DFT results

Q: What does LDA give for ZrTi2N3 (Immm) (remark: doubtful: it includes the strain energy of another functional's geometry)?
A: The ΔE_f is -2.35 eV atom⁻¹.

Q: What does HSE06 give for a nanosheet of GeTiO3?
A: The conduction band minimum below the vacuum level is 3.54 eV.

Q: What does PBE give for a (0001) slab of SnGe (R-3m) (14.4 Å film, hydrogen-capped)?
A: The surface formation energy with respect to the bulk and H2 molecules is 0.422 J/m^2.

Q: What does PBEsol give for a (100) slab of HfCoNiSi2 (I-4m2) (5.6 Å film)?
A: The net magnetization is 0.03 μB per atom.